According to r2SCAN, RhAs2 (P21/c) has an enthalpy of formation of -0.57 eV/atom. At the r2SCAN level, Pt2Bi3Sb (100) (P21) shows a work function of 4.26 eV.